Computed values

According to HSE06 hybrid DFT, interstitial zinc (Zn<sub>i</sub>) in B1 lead selenide has a minimum Zn–Se interatomic distance in charge state +2 of 2.49 Å.